Computed values

## MnLiNaBr₂Cl₂ in Pm
PBEsol+DMFT results
largest paramagnetic-state d-shell local moment at long times: 4.875 Bohr magnetons
max. instantaneous d moment: 4.887 Bohr magnetons

## ScTaFe4 in F-43m, neutral C interstitial, 24-atom cell
PBEsol+DMFT results
largest paramagnetic-state d-shell local moment at long times: 1.104 Bohr magnetons
max. instantaneous d moment: 2.084 Bohr magnetons

## CdMn2Br6 in P-31m, sheet, 1 layer
PBEsol+DMFT results
largest paramagnetic-state d-shell local moment at long times: 4.870 Bohr magnetons
max. instantaneous d moment: 4.883 Bohr magnetons

## MoV₂TiN₄ in P3m1, neutral vacant molybdenum site (Va(Mo)), 32-atom simulation cell
PBEsol+DMFT results
largest paramagnetic-state d-shell local moment at long times: 0.621 Bohr magnetons
max. instantaneous d moment: 1.851 Bohr magnetons

## LaTiGe in P4/nmm, (100) surface, 8.2 Å film
PBEsol+DMFT results
largest paramagnetic-state d-shell local moment at long times: 0.410 Bohr magnetons
max. instantaneous d moment: 1.684 Bohr magnetons
m*/m_band: 1.240

## Ni₄PdFe in C2/m
PBEsol+DMFT results
largest paramagnetic-state d-shell local moment at long times: 2.612 Bohr magnetons
max. instantaneous d moment: 2.813 Bohr magnetons

## V₂TaTiO₆ in R3
PBEsol+DMFT results
largest paramagnetic-state d-shell local moment at long times: 2.662 Bohr magnetons
max. instantaneous d moment: 2.826 Bohr magnetons

## VCl3 in P-31m, neutral Cu interstitial, 24-atom cell
PBEsol+DMFT results
largest paramagnetic-state d-shell local moment at long times: 2.201 Bohr magnetons
max. instantaneous d moment: 2.425 Bohr magnetons

## SnTlFe₂O₆ in R3, arsenic atom occupying a tin lattice site (As(Sn)), sublattice concentration 1/4
PBEsol+DMFT results
largest paramagnetic-state d-shell local moment at long times: 4.758 Bohr magnetons
max. instantaneous d moment: 4.782 Bohr magnetons

## Mo₂W₂Ta (0001) surface in R3̄m, film 9.1 angstroms in thickness
PBEsol+DMFT results
largest paramagnetic-state d-shell local moment at long times: 0.120 Bohr magnetons
max. instantaneous d moment: 1.787 Bohr magnetons
m*/m_band: 1.056

## Pt5PdNi6 in Immm
PBEsol+DMFT results
largest paramagnetic-state d-shell local moment at long times: 0.368 Bohr magnetons
max. instantaneous d moment: 1.067 Bohr magnetons
m*/m_band: 1.736

## Ni₅GeS₂ in I4/mmm
PBEsol+DMFT results
largest paramagnetic-state d-shell local moment at long times: 0.099 Bohr magnetons
max. instantaneous d moment: 1.036 Bohr magnetons

## Co₄ScSb₂ in P4₂/mnm, lutetium atom occupying a scandium lattice site (Lu(Sc)), sublattice concentration 1/4
PBEsol+DMFT results
largest paramagnetic-state d-shell local moment at long times: 0.559 Bohr magnetons
max. instantaneous d moment: 1.506 Bohr magnetons

## MnLiNaBr₄ in I4̄
PBEsol+DMFT results
largest paramagnetic-state d-shell local moment at long times: 4.857 Bohr magnetons
max. instantaneous d moment: 4.871 Bohr magnetons

## ordered Hf₂.₅Ti₀.₅CN₂ in P3̄m1, neutral vacant hafnium site (Va(Hf)) (site 3 of 3), 36-atom simulation cell
PBEsol+DMFT results
largest paramagnetic-state d-shell local moment at long times: 0.081 Bohr magnetons
max. instantaneous d moment: 1.454 Bohr magnetons

## Sc5RuPd4 in P4/mmm
PBEsol+DMFT results
largest paramagnetic-state d-shell local moment at long times: 0.018 Bohr magnetons
max. instantaneous d moment: 1.427 Bohr magnetons